{"formula": "HfSSe", "sg": "P3m1, trigonal", "case": "(0001) in-plane biaxial strain of -3.6%", "xc": "rev-vdW-DF2", "lowest zone-centre optic mode frequency (negative when imaginary) [cm^-1]": 103.0}
{"formula": "CdAgPO₄", "sg": "Cmcm, orthorhombic", "case": "biaxially strained by -1.5% in the (001) plane, cell otherwise fixed", "xc": "HSE06@PBE", "theoretical band gap Eg [eV]": 2.81}